| Compound | Space group | System | Functional | E_f (unrelaxed) [eV] | net magnetic moment change Δμ [Bohr magnetons] |
|---|---|---|---|---|---|
| Nb2PS10 | P21212, no. 18 | neutral S monovacancy, site 4c at 0.2 0.39 0.42, S-rich | r²SCAN+rVV10 | 1.44 | 0.0 |